DFT results

[PBE] BiSbSeTe2 (space group R3m), sheet, 3 layers (remark: doubtful): electron affinity = 4.21 eV
[r²SCAN+D3(BJ)] HfSSe (space group C2/m), sheet, 3 layers: electron affinity = 5.12 eV
[r²SCAN+rVV10] AsPSe10Ti2Tl2 (space group #8), two-dimensional structure, layer number N = 1: electron affinity = 4.79 eV
[optB88-vdW] ilmenite NaO3Sb(11-20) surface (space group #148), 10.7 Å slab: electron affinity = 5.19 eV
[r2SCAN] Al2S3 (space group R-3c), (10-10) surface, 5.2 Å film: electron affinity = 3.57 eV
[PBEsol] OZn(10-10) surface, 14.0 Å slab: electron affinity = 5.03 eV [experimental value: electron affinity 4.6 eV (single crystal, (10-10) face, sputtered and annealed, extrapolated to time zero after annealing, ARUPS)]
[PBEsol] 2H-SiC (space group P63mc), (11-20) surface, 10.8 Å film, hydrogen-capped: electron affinity = 2.40 eV
[HSEsol] 1T-SSeSn, two-dimensional structure, layer number N = 1 (remark: doubtful): electron affinity = 5.28 eV